DFT results

We ran DFT-r2SCAN on TiSnS2 (P6_3/mmc, no. 194) and found that its titanium 3d density of states at the Fermi energy per eV per titanium atom is 0.70, its tin 5s density of states at the Fermi energy per eV per tin atom is 0.095, its tin 5p density of states at the Fermi energy per eV per tin atom is 0.27 and its sulfur 3p density of states at the Fermi energy per eV per sulfur atom is 0.064.